First-principles data

crystal & symmetry & case & functional & remark & result \\
\hline
aqueous conversion of [Cu(NO3)(OH)(H2O)4] (octahedral, doublet, ligand bound by 1 O) to [Cu(NO3)(OH)(H2O)2] (square planar, doublet, ligand bound by 1 O) & - & balanced by liquid water; ligand, in any protonation state: nitrate & LC-ωPBE-D3(BJ)/SMD//B3LYP-D4 with no outer waters & not checked against measurements & standard Gibbs free energy change at 25 °C -16.3 kJ mol⁻¹ \\
low-density a-InGaZnO4 model with ρ = 5.24 g·cm⁻³ & - & Zn atom (with a share of the trapped electrons; neighbours O at 1.95, 2.00 and 2.27 Å; nearest metal Ga at 2.35 Å; 2.57 Å from the defect) at interstitial H (charge -1; as a hydroxyl; nearest metals Zn at 2.6 Å, In at 2.7 Å, Ga at 3.4 Å, Ga at 3.5 Å and Zn at 3.6 Å) & HSE06 ΔSCF on r2SCAN geometries & not checked against measurements; a learned potential made the glass; metals trap two of the electrons, and in HSE06 such forms are almost never as stable as charge +1; includes a lasting rearrangement of the glass; without the cell's charged background, about 0.2 eV higher per unit of positive charge & Zn 2p core-level binding energy shift relative to the Zn average in the defect-free film 0.24 eV \\
Ti diffusion along the Σ5 (310)[001] symmetric tilt grain boundary in bcc W & - & - & DFT (r2SCAN) & this method missed its lab check & energy of substitutional Ti relative to the lowest-energy Ti configuration there 0.00 eV; relative energy of the substitutional Ti–vacancy pair on W sites, referenced to the most stable Ti state there 2.01 eV; excess energy of interstitial or interstitialcy Ti over the most favorable Ti state there 3.00 eV \\
the second transition state in the aqueous cleavage of the B-N bond of B(NH2)2-NHB(NH2)2 (a cluster model of boron nitride) by water & - & 3 further explicit waters, in pure water, associative path; at this point: H transfer & ωB97M-V/SMD//B3LYP-D4 & - & B–N(leaving group) Wiberg bond index 0.72; partial charge on the central B from IAO population analysis 0.79 e; IAO partial charge of the leaving nitrogen atom -0.80 e \\
amorphous gallium-zinc oxide (5:1 Ga:Zn) & - & Zn atom (bonded to 4 O; 3.21 Å from the defect) at interstitial H (charge -1; as a hydroxyl; nearest metals Ga at 2.4 Å, Ga at 2.6 Å, Zn at 2.7 Å, Ga at 3.0 Å and Ga at 3.2 Å) & LAK on r2SCAN geometries & such values missed their lab check; a learned potential made the glass; metals trap two of the electrons; includes a lasting rearrangement of the glass & ⁶⁷Zn NMR quadrupolar coupling parameter C_Q -23.1 MHz \\
HfZrO4 & Pc & W on Hf's site next to a vacancy of O, polar orthorhombic phase, Hf and Zr in alternate (001) planes, charge +3, spin 1/2, on the O site with 2 Hf and 2 Zr at a mean 2.19 Å, about C1 symmetry, nucleus: O with 1 W at 2.07 Å, 1 Hf at 2.23 Å and 2 Zr at 2.26 to 2.52 Å, 2.07 Å from the atom with the most spin & r2SCAN on HSE06 geometries & - & ¹⁷O quadrupole coupling constant 1.29 MHz; atomic spin population (Voronoi partitioning) 0.061 electrons \\
nickel disilicide & Fm-3m & random distribution of Al on the Si sublattice, c = 5.8/100 per lattice site, or 9% relative to Si sites only & DFT (PBEsol) & - & typical nearest-neighbor distance d(Al–Al) 3.81 Å; typical separation of Al from its nearest Ni neighbour 2.38 Å; typical separation of Al from its nearest Si neighbour 2.67 Å; typical nearest-neighbor distance d(Ni–Ni) 3.75 Å; typical separation of Ni from its nearest Si neighbour 2.31 Å; typical nearest-neighbor distance d(Si–Si) 2.68 Å \\
(0001)-oriented 4H-SiC in which every outermost silicon atom carries one hydrogen atom & - & etch step (*C)3Si• + COF2(g) → (*C)3SiF + COF(g) (the dangling bond taking F from COF2), cell area 0.98 nm² & RPBE//r2SCAN+rVV10 & r2SCAN+rVV10 missed its lab check on barriers; on the hexagonally stacked one of this polytype's two terraces; semilocal DFT tends to lower or remove radicals' barriers & energy barrier from the adsorbed reactants to the transition state 0.90 eV; transition state energy ETS referenced to the free reactants 0.96 eV; E(TS) − E(adsorbed products) 2.07 eV; overall reaction barrier, taken as the greatest climb from any state to a later one on the energy profile including desorption 0.96 eV \\
zinc telluride & F-43m & point defect Mg_Zn, uncharged & DFT (r2SCAN) & - & shortest Mg–Te distance around Mg (×4) 2.76 Å; Mg–Te bond-stretching stiffness for each of the 4 Te atoms closest to Mg 3.8 eV/Å² \\
anatase titanium dioxide & I4_1/amd & vanadium substituting for titanium, total magnetic moment 1 μB for q = +2 and 0 μB for q = +1 & DFT (r2SCAN) & the same atoms are lower as another defect; one charge would lose its carrier to a band; from an extrapolated curve; such values missed their lab check & Franck–Condon energy EFC in final charge state +2, from the ground-state geometry of initial charge state +1 0.71 eV; Huang–Rhys S of the final charge state +2 after a vertical transition at the geometry of charge state +1 16 \\
amorphous In-Ga-Zn oxide (In:Ga:Zn = 2:3:1) & - & O atom (bonded to 1 Ga and 2 Zn at 1.82 to 1.98 Å), defect-free, quenched sample 5 & HSE06 on r2SCAN geometries & such values missed their lab check; a learned potential made the glass & ¹⁷O QCC (C_Q) 5.60 MHz \\
HfN & Fm-3m & Sb migration by the vacancy mechanism, on Hf's site, paired with a vacancy of Hf, rich limits set by the pure elements or spontaneous vacancies, ignoring other compounds & optB86b-vdW on r2SCAN geometries & the same calculation in r2SCAN missed its lab check; diffusion in real samples may be far faster & activation energy of diffusion with equilibrium vacancies, Hf-rich 5.96 eV; activation energy of diffusion with equilibrium vacancies, N-rich 4.30 eV \\